Computed values

rVV10 predicts that monoclinic Hf3ZrCl8 [Cm, No. 8] has a density of 5.825 g/cm³, a mean distance to the nearest neighbour of 2.614 Å, a lattice constant a of 11.67 Å, a lattice constant b of 6.762 Å, a lattice constant c of 7.180 Å and a β of the conventional cell of 113.7 °.

DFT (r2SCAN) predicts that the (010) surface of NbVMo2B4 [Amm2] (6.3 Å film) has a work function of 4.28 eV.

DFT-PBEsol gives lead incorporated on the indium sublattice (Pb_In) (next to 1 As and 3 P) in trigonal In2Ga4PAs5 [P3m1, No. 156] (with 12.5% lead) a calculated gap between filled and empty levels of 0.000 eV.

DFT-PBEsol predicts that YSc3Al4O12 [Pm] (remark: doubtful) has a mean electron effective mass of 3.29 m_e.

DFT (r2SCAN) gives a (110) slab of orthorhombic Hf2ZrIrN [Cmcm, No. 63] (slab thickness = 6.2 Å) (remark: doubtful) a density of states within about 0.2 eV of the Fermi level of 0.429 states/eV per atom.

HISS predicts that a neutral manganese vacancy (V_Mn) in tetragonal CaMnNiP2 [I-4m2, No. 119] (25-site supercell) has a density of states within about 0.4 eV of the Fermi level of 0.234 states/eV per atom.

DFT (r2SCAN) gives cubic V6CrGa [Pm-3, No. 200] a volume of 13.1 Å³/atom.

hybrid DFT (HSE06) gives neutral antisite tin on the strontium sublattice (Sn_Sr) in monoclinic Sr2HfSnO6 [P21/c, No. 14] (40-site supercell) a calculated widest gap near the Fermi level of 4.905 eV and a calculated gap between filled and empty levels of 4.905 eV.

r2SCAN+SOC predicts that hexagonal MgYIn [P-62m, No. 189] has a density of states within about 0.4 eV of the Fermi level of 0.282 states/eV per atom.

DFT (r2SCAN) predicts that tellurium incorporated on the bromine sublattice (Te_Br) (site 3 of 6) in triclinic RbGaBr6 [P1, No. 1] (1 of 18 replaced) (remark: doubtful: it includes the strain energy of another functional's geometry) has a substitution energy of 2.44 eV.

DFT (r2SCAN) predicts that a (001) slab of monoclinic RbNaZnS2 [C2/c, No. 15] (slab thickness = 10.6 Å) has a calculated band gap of 2.71 eV.

DFT-PBEsol predicts that a (001) slab of orthorhombic Cu5Zn6 [Immm, No. 71] (slab thickness = 11.3 Å) has a work function of 4.55 eV.

DFT (LDA) gives a (101) slab of tetragonal KTlSe2 [I4/mcm, No. 140] (slab thickness = 13.2 Å) an electron affinity of 3.95 eV.

DFT (r2SCAN) predicts that tetragonal La2FeGaC [P4/mmm, No. 123] has a volume of 21.8 Å³/atom.

DFT (r2SCAN) predicts that indium incorporated on the silicon sublattice (In_Si) in hexagonal LaZnSi [P63/mmc, No. 194] (1 of 12 replaced) has a substitution energy of 0.90 eV.

hybrid DFT (HSE06) gives neutral antisite scandium on the rhodium sublattice (Sc_Rh) in cubic MgScRhPt [F-43m, No. 216] (32-atom host supercell, chemical potentials taken from the elemental phases) (remark: doubtful: it includes the strain energy of another functional's geometry) a formation energy of 2.00 eV.

r2SCAN+SOC gives a (001) slab of monoclinic Ag2CuIn4 [C2/m, No. 12] (slab thickness = 10.5 Å) a work function of 4.02 eV.

DFT-PBEsol gives the (10-10) surface of NbCu2 [P63/mmc] (8.4 Å film) a work function of 4.22 eV.

BLYP gives a (110) slab of tetragonal MgRh5Zn4 [P4/mmm, No. 123] (slab thickness = 8.5 Å) a work function of 4.10 eV.

DFT (r2SCAN) predicts that orthorhombic CoPTe [Pca21, No. 29] has a volume of 16.6 Å³/atom.

hybrid DFT (HSE06) gives a (110) slab of tetragonal Sc3Pt2In [P4/mmm, No. 123] (slab thickness = 9.3 Å) a work function of 3.69 eV.

DFT (r2SCAN) predicts that gold incorporated on the silver sublattice (Au_Ag) (site 5 of 5) in trigonal Co4Ag5Cu3 [P3m1, No. 156] (with 20% gold) has a density of states within about 0.4 eV of the Fermi level of 0.559 states/eV per atom, a spin polarisation near the Fermi level of -51.92 %, a net spin moment of the cell of 7.859 μB and a largest spin moment on one atom of 2.092 μB.

DFT (r2SCAN) gives monoclinic Fe10CoPd [C2/m, No. 12] a formation energy of -0.05 eV/atom.

hybrid DFT (HSE06) gives Li substituting for Cu in CuInTe2 [I-42d] (1 in 8) a calculated widest gap near the Fermi level of 1.163 eV and a calculated gap between filled and empty levels of 1.163 eV. Experimentally, CuInTe2 (I-42d) has a band gap of 0.97 eV (single crystal, 300 K, direct, n-type, In-annealed, optical absorption).